First-principles data

| formula | symmetry | case | functional | remark | result |
|---|---|---|---|---|---|
| Sr2GeAs2 | P21/c | - | HSEsol | - | calculated band-gap energy 0.92 eV |
| HfZr5N5 | C2/m | - | PET-OMat-S (machine-learned potential) | without LO-TO splitting | highest-frequency Γ mode without LO–TO splitting 516 cm-1 |
| BaMgAg | I4/mmm | (100) surface, 4.7 Å film | r²SCAN+SOC | - | surface energy γ 0.53 J/m² |
| Pd-Ni-Cu compound PdNiCu2 | No. 166 | (11-20) face, 6.5 Å film | v2-sregTM | doubtful | WF 4.68 eV |
| scandium niobate | No. 30 | point defect Ta_Nb, 1 in 8 | r²SCAN+rVV10 | - | substitutional energy -0.68 eV |
| Mn2FeB2 | P4/mbm | (101) surface, 7.7 Å film | HISS | - | electronic density of states near the Fermi level (within about 0.2 eV) 0.146 states/eV per atom; electron spin polarization in an energy window around E_F 60.28 %; maximum site-projected spin moment 3.830 Bohr magnetons |
| Ba-La-Ag compound Ba3LaAg4 | No. 123 | neutral point defect Ba_La, 32-atom cell | GGA-PBEsol | - | electronic density of states near the Fermi level (within about 0.4 eV) 0.826 states/eV per atom |
| niobium diselenide | No. 194 | - | optPBE-vdW | - | electronic density of states near the Fermi level (within about 0.4 eV) 0.642 states/eV per atom |
| Zn2SeTe(010) | No. 8 | 6.2 Å film | HSE | - | valence band maximum below the vacuum level 5.99 eV |
| ruthenium nickel silicide Ru4NiSi5 | No. 12 | - | PET-OMat-S (machine-learned potential) | - | wavenumber of the lowest-lying optical phonon at the Brillouin zone centre (negative if imaginary) 51.54 cm-1 |
| Sc-Rh-Ga compound Sc5RhGa4 | No. 123 | - | r²SCAN+SOC | - | calculated band-gap energy 0.00 eV |
| AlGeO3 | No. 162 | - | GGA-PBEsol | - | wavenumber of the lowest-lying optical phonon at the Brillouin zone centre (negative if imaginary) 191.8 cm-1 |
| wolframite-type ScTaO4 | P2/c | (110) surface, 11.0 Å film | MS2 | - | valence band maximum below the vacuum level 6.58 eV |
| PdSnS | P213 | neutral S vacancy, 24-atom cell | HSE | - | calculated max. energy gap near E_F 0.240 eV; calculated energy gap between occupied and unoccupied states 0.240 eV |
| manganese hafnium antimonide MnHfSb2 | No. 164 | - | BLYP | doubtful: it includes the strain energy of another functional's geometry | enthalpy of formation -0.07 eV per atom |
| Sc-Ru-Pd compound Sc4RuPd3 | No. 123 | point defect Ir_Ru, 1 in 4 | optB88-vdW | - | electronic density of states near the Fermi level (within about 0.4 eV) 0.583 states/eV per atom |
| Sc-Ir-Pt compound Sc4Ir2Pt | No. 166 | neutral point defect V_Ir, 28-atom cell, from the pure elements | PET-OMAD-S (machine-learned potential) | - | E_f 2.79 eV |
| CaZn2AlSi | I-4m2 | neutral Ca vacancy, 25-atom cell | GGA-PBEsol | - | electronic density of states near the Fermi level (within about 0.4 eV) 0.280 states/eV per atom |
| SrPdAs | P63/mmc | (11-20) surface, 8.5 Å film | HISS | doubtful: it includes the strain energy of another functional's geometry | surface energy γ 1.03 J/m² |
| sodium lithium tantalum sulfide Na2LiTaS4 | No. 111 | point defect W_Ta, 1 in 4 | HSE | - | substitutional energy 2.73 eV |
| TaNbCl6Br2 | No. 5 | - | r²SCAN+D3(BJ) | - | arithmetic mean of the Voigt and Reuss shear moduli 9.49 GPa; polycrystalline Young's modulus (Hill) 24.29 GPa; E_mix (ref. NbCl3Br and TaCl3Br, both C2/m) -2.825 meV atom⁻¹; ν (Hill average) 0.280 |
| monoclinic lanthanum tantalate | - | point defect Sn_Ta, 12.5% Sn | r²SCAN+rVV10 | - | calculated max. energy gap near E_F 3.569 eV; calculated energy gap between occupied and unoccupied states 0.448 eV |
| BiSb3Se2Te4 | No. 6 | - | PET-OMAD-S+D3(BJ) (machine-learned potential) | - | average volume per atom 28.5 Å3/atom |
| 2H-tungsten disulfide | No. 194 | point defect Ir_W, 1 in 8 | r²SCAN+D3(BJ) | - | substitutional energy 4.12 eV |